{"compound": "HfSrGeO5", "space_group": "C2/c", "system": "temperature: 300", "method": "Boltzmann equation in PET-MAD, on a structure that the potential relaxed and DFT didn't", "mean LTC at 300 K (phonon Boltzmann equation, machine-learned force field) [W/mK]": 2.79, "maximum directional lattice thermal conductivity κ_lat at T = 300 K (BTE with MLIP force constants) [W/mK]": 3.41, "smallest eigenvalue of κ_lat (ML potential, phonon BTE, T = 300 K) [W/mK]": 1.99, "ratio of largest to smallest principal lattice thermal conductivity at 300 K from the phonon Boltzmann equation with a machine-learnt potential": 1.72, "average isotopically pure lattice thermal conductivity at 300 K (BTE, machine-learning potential) [W/mK]": 2.80, "average fractional linewidth Γ/ω at T = 300 K from the phonon BTE with an ML potential [%]": 3.11}